Simulation summary

Task: estimate the PBE result for CrSi2(103) surface (I4/mmm) (spin polarization neglected).
Answer: E_surf 2.2 J/m²